La₅TlTe₄ (space group I4/m); r2SCAN+rVV10; Tl-site Vzz 8.65 ×10²¹ V/m²; EFG asymmetry parameter η at the Tl site 0.00; Te-site Vzz 2.74 ×10²¹ V/m²; EFG asymmetry parameter η at the Te site 0.47